Computed values

## Si(100)-(2×1):H,NH2 (one of each per dimer, NH2 at the same end of every dimer in a row), band of the Hf-Cl stretch of Cl bonded to Hf (mixed with the motion of the slab's own bonds; the higher in wavenumber of 2 such; one mode per cell) at the reacting site after the step N-H* + HfCl4 → N-HfCl3* + HCl, 1.2 nm² cell
rev-vdW-DF2 results
remark: the product may have lower forms
mean bond distance of the stretching bonds: 2.332 Å

## α-cristobalite SiO2(101) with 4.9 single silanols per nm², band of the O-H stretch of OH bonded to Hf (one mode per cell) at the reacting site after the step Hf-O-H* + ZrCl4 → Hf-O-ZrCl3* + HCl (earlier: HfCl4 binds at O-H and loses Cl as HCl, then H2O replaces the grafted group's Cl with OH, releasing HCl (three times)), 1.6 nm² cell
GGA-PBEsol results
remark: the product may have lower forms
mean bond distance of the stretching bonds: 0.969 Å

## hydroxylated α-Al2O3(0001), with 15.3 bridging OH per nm², band of the O-H stretch of hydrogen-bonded OH bonded to two Al and Hf (one mode per cell) at the reacting site after the step O-H* + Hf(OMe)4 → O-Hf(OMe)3* + MeOH, 1.4 nm² cell
GGA-PBEsol results
remark: the product may have lower forms
mean bond distance of the stretching bonds: 0.987 Å

## (0001) surface of β-Si3N4 bearing 6.0 NH2 and 6.0 NH per square nanometer, band of the C-H stretch of CH3 bonded to N (the 2nd highest in wavenumber of 4 such; one mode per cell) at the reacting site after the step N-H* + Hf(NEtMe)4 → N-Hf(NEtMe)3* + HNEtMe, 1.5 nm² cell
rev-vdW-DF2 results
remark: the product may have lower forms
mean bond distance of the stretching bonds: 1.102 Å

## Ru(0001) with no preadsorbed species, band of the C-H stretch of CH3 bonded to three Ru (one mode per cell) at the reacting site before the step Me* + H* → CH4 (earlier: CH4 dissociates at a bond to H), 1.0 nm² cell
r²SCAN+rVV10 results
mean bond distance of the stretching bonds: 1.106 Å
axial component of the bond's Cartesian interatomic force constant: 27.0 eV/Å²

## Ge(100)-(2×1), with one OH and one H on each dimer, and every OH on the same side of the row, band of the antisymmetric C-H stretch of CH2 bonded to C and N (2 modes per cell) at the reacting site after the step O-H* + Hf(NEtMe)4 → O-Hf(NEtMe)3* + HNEtMe, 1.3 nm² cell
r²SCAN+rVV10 results
remark: the product may have lower forms
mean bond distance of the stretching bonds: 1.104 Å
axial component of the bond's Cartesian interatomic force constant: 26.5 eV/Å²

## hydroxylated monoclinic HfO2(-111), with 2.3 terminal OH and 2.3 bridging OH per nm², band of the symmetric C-H stretch of CH3 bonded to Si (the lower in wavenumber of 2 such; one mode per cell) at the reacting site after the step O-H* + SiMe2(NMe2)2 → O-SiMe2(NMe2)* + HNMe2, 1.3 nm² cell
rev-vdW-DF2 results
remark: the product may have lower forms
mean bond distance of the stretching bonds: 1.107 Å

## bare AlN(10-10), band of the antisymmetric Si-C stretch of CH3 bonded to Si (mixed with the rock of CH3 bonded to Si; one mode per cell) at the reacting site after the step SiMe3(NMe2) → SiMe3* + NMe2*, 0.9 nm² cell
GGA-PBEsol results
remark: the product may have lower forms
mean bond distance of the stretching bonds: 1.870 Å

## hydroxylated bixbyite In2O3(111) surface with 3.4 bridging OH/nm², band of the Si-O stretch of O bonded to two In and Si (one mode per cell) at the reacting site after the step O-H* + SiMe3(NMe2) → O-SiMe3* + HNMe2, 1.8 nm² cell
GGA-PBEsol results
remark: the product may have lower forms
mean bond distance of the stretching bonds: 1.653 Å